Computed values

| Formula | Space group | Case | Theory | Remark | Result |
|---|---|---|---|---|---|
| PdPtRhW | P4mm | - | r2SCAN | - | density of states within about 0.4 eV of the Fermi level 0.755 states/eV per atom |
| IrOs3Ta12 | I4/mmm | - | vdW-DF-cx | - | density of states within about 0.4 eV of the Fermi level 0.575 states/eV per atom |
| ZrSn3S5Te3 | P3m1 | at 1 GPa | rev-vdW-DF2 | - | density of states within about 0.4 eV of the Fermi level 0.331 states/eV per atom |
| Al5S6 | C2/m | on the lattice of Sc5S6 | PBEsol | - | density of states within about 0.4 eV of the Fermi level 0.246 states/eV per atom |
| Ni2Cd | Pnma | - | AM05 | - | density of states within about 0.4 eV of the Fermi level 1.359 states/eV per atom; spin polarisation near the Fermi level -12.45 %; largest spin moment on one atom 0.107 μB |
| ZnIrFeTi | F-43m | spins tetrahedral | r2SCAN | - | density of states within about 0.4 eV of the Fermi level 0.869 states/eV per atom; largest spin moment on one atom 2.741 μB |
| Mn5Si3 | P63/mcm | +0.5% biaxial strain in the (0001) plane | revTPSS | doubtful: the average over energy may be far from the value at the Fermi level itself, and can even change the other way | density of states within about 0.4 eV of the Fermi level 1.063 states/eV per atom |
| WHfO4 | P213 | - | r2SCAN | - | density of states within about 0.4 eV of the Fermi level 0.347 states/eV per atom |